First-principles data

crystal  space group  case  functional  remark  result
rhombohedral LaYBi₂  R3̄m  (101̄0) plane strained biaxially by -1%  rev-vdW-DF2  -  density of electronic states g(E) within roughly 0.2 eV on either side of the Fermi level 0.153 states/eV per atom; Fermi-surface average of v_F 5.594 10⁵ m/s
Ta2WV2C5  P3m1  -  PBEsol  -  density of electronic states g(E) within roughly 0.2 eV on either side of the Fermi level 0.778 states/eV per atom; G_Hill 145.6 GPa; E_Hill 379.3 GPa; elastic stiffness constant C11 545.8 GPa; elastic stiffness constant C12 190.2 GPa; elastic stiffness constant C13 166.6 GPa
trigonal Pb₃GeSn₂  P3m1  -  PBEsol  -  density of electronic states g(E) within roughly 0.2 eV on either side of the Fermi level 0.205 states/eV per atom; G_Hill 14.37 GPa; E_Hill 38.06 GPa; elastic stiffness constant C11 57.47 GPa; elastic stiffness constant C12 25.93 GPa; elastic stiffness constant C13 24.54 GPa
C49 HfGe₂  -  -  HSE06  -  density of electronic states g(E) within roughly 0.2 eV on either side of the Fermi level 0.256 states/eV per atom
2H-TaTe₂  -  -  HSE06  -  density of electronic states g(E) within roughly 0.2 eV on either side of the Fermi level 0.699 states/eV per atom
orthorhombic VWCu₂  Cmmm  at the lattice parameters of VWIr₂  TPSS  -  density of electronic states g(E) within roughly 0.2 eV on either side of the Fermi level 1.106 states/eV per atom; Fermi-surface average of v_F 2.726 10⁵ m/s
SrAuBi  I41md  -  LDA  -  density of electronic states g(E) within roughly 0.2 eV on either side of the Fermi level 0.427 states/eV per atom
hexagonal WPt₅  P6̄2m  +3% uniaxial deformation along [11̄00], cell otherwise fixed  LDA  -  density of electronic states g(E) within roughly 0.2 eV on either side of the Fermi level 1.123 states/eV per atom
trigonal Zr₂SSe₂Te  P3m1  -  rev-vdW-DF2  -  density of electronic states g(E) within roughly 0.2 eV on either side of the Fermi level 0.221 states/eV per atom
Mn2CoGa  F-43m  +3.6% biaxial strain in the (001) plane, other dimensions held  HSE06  -  density of electronic states g(E) within roughly 0.2 eV on either side of the Fermi level 0.520 states/eV per atom; spin polarization around the Fermi energy -56.59 %; largest local magnetic moment (spin contribution) 4.353 μB
rhombohedral Mg₂Pt₃As  R3̄m  at the lattice parameters of Mg₂Ni₃As  MS-PBEl  -  density of electronic states g(E) within roughly 0.2 eV on either side of the Fermi level 0.285 states/eV per atom
1T-PtTe₂  -  -  HSEsol  -  density of electronic states g(E) within roughly 0.2 eV on either side of the Fermi level 0.310 states/eV per atom; Fermi-surface average of v_F 5.729 10⁵ m/s
cubic CuAg  Fd3̄m  at the lattice parameters of PdAg  rSCAN  doubtful  density of electronic states g(E) within roughly 0.2 eV on either side of the Fermi level 0.310 states/eV per atom
cubic MoCu₃  Fm3̄m  -  LDA+SOC  -  density of electronic states g(E) within roughly 0.2 eV on either side of the Fermi level 0.777 states/eV per atom
orthorhombic Ge₅Si₂C  Cmm2  at a pressure of 16 GPa  GFN1-xTB (tight binding)  -  density of electronic states g(E) within roughly 0.2 eV on either side of the Fermi level 0.093 states/eV per atom
tetragonal Hf₂NbAs  P4/mmm  -  SCAN+rVV10  -  density of electronic states g(E) within roughly 0.2 eV on either side of the Fermi level 0.554 states/eV per atom; Fermi-surface average of v_F 4.348 10⁵ m/s